Computed values

## tetragonal ZrCuSi2 (P4/nmm), r2SCAN structure
DFT-r2SCAN results
ρ₀λ product along a (constant mean free path approximation): 13.3 ×10⁻¹⁶ Ω m²
c-axis ρ₀λ figure of merit in the constant-mean-free-path approximation: 22.8 ×10⁻¹⁶ Ω m²
ratio λ/⟨σ⟩ of mean free path to direction-averaged conductivity (constant λ): 15.4 ×10⁻¹⁶ Ω m²

## otherwise clean Si(001)-2×1, reaction CH3* + H* → CH4(g) (recombinative desorption) at neighbouring atoms of two dimers in one row (Si-CH3 and Ge-H), 2.36 nm² cell
transition-state theory on rev-vdW-DF2//r²SCAN+rVV10 results
remark: r2SCAN+rVV10 missed its lab check on barriers
log10 of the rate constant in s⁻¹ at 400 °C: -2.7
log10 of the rate constant in s⁻¹ at 600 °C: 0.9
log10 of the rate constant in s⁻¹ at 800 °C: 3.2
log10 of the rate constant in s⁻¹ at 1000 °C: 4.7

## diffusion of the Al self-interstitial along the Σ3 (112)[1-10] symmetric tilt grain boundary in CsCl-type IrAl
RPBE results
remark: not checked against measurements; a path might leave an antisite behind; may depend on the cell's width
migration barrier along [11-1]: 1.12 eV
lowest-direction migration energy relative to bulk: 0.41 eV
migration barrier in the easiest direction minus the bulk's, plus the segregation energy: -2.50 eV

## substitutional Ge on the Ga site plus added H near the a-SiO2/a-InGaZnO4 heterointerface (interface model 2), 4.1 Å into the amorphous InGaZnO4 from interface 1
HISS results
remark: one site in one model; not checked against measurements
binding energy of H relative to a free H atom (positive if bound), Fermi level at the VBM of amorphous InGaZnO4: 5.79 eV
dissociation energy for release of a free H atom, E_F at midgap of a-InGaZnO4: 4.01 eV
binding energy of H relative to a free H atom (positive if bound), Fermi level at the CBM of amorphous InGaZnO4: 2.23 eV

## interstitial O2 molecule in amorphous In-Ga-Zn oxide (In:Ga:Zn = 1:1:4), at a site beside a void where it rests at charge 0 as a triplet O2 molecule, with O bonded to Zn at 2.48 Å, and O bonded to no metal
DFT-r2SCAN results
remark: a learned potential made the glass; not checked against measurements, and a related check on crystals missed; one site in one model
transition level ε(0/2-) measured down from the CBM: 0.25 eV
transition level ε(0/-) measured down from the CBM: 0.34 eV
transition level ε(-/2-) measured down from the CBM: 0.17 eV

## amorphous InGaZnO_x (In/Ga/Zn molar ratio 1/2/1), Zn atom (bonded to 4 O; 2.35 Å from the defect) at interstitial H (charge -1; as a hydroxyl; nearest metals Ga at 2.3 Å, Zn at 2.3 Å, In at 2.6 Å, Ga at 2.8 Å and Ga at 3.0 Å)
DFT-r2SCAN results
remark: such values missed their lab check; a learned potential made the glass; it may ionize in a larger cell; metals trap two of the electrons, and in HSE06 such forms are almost never as stable as charge +1
⁶⁷Zn C_Q: -18.2 MHz
quadrupolar asymmetry: 0.89

## amorphous MoO3 with 4.1 OH/nm² (model of the native oxide on Mo), reaction MoF6 → MoF5* + F* (with one of the surface's OH pulled off it and onto the Mo, so that the unit has no bond to the surface), 1.46 nm² cell
optB88-vdW//r²SCAN+rVV10 results
remark: r2SCAN+rVV10 missed its lab check on barriers; from a constrained structure, not a true saddle; one patch of a glass that a learned potential made
energy barrier with respect to the adsorbed state: 0.31 eV
apparent barrier (transition state vs. separated reactants): -0.03 eV

## wurtzite ZnO alloyed with Mg at 8.33% of the cation sites, stress-free, one quasi-random Zn44Mg4O48 cell, lowest unconstrained path found for polarization reversal in 48 formula units
DFT (LDA) results
remark: not checked against measurements
ferroelectric switching energy barrier: 63.7 meV per formula unit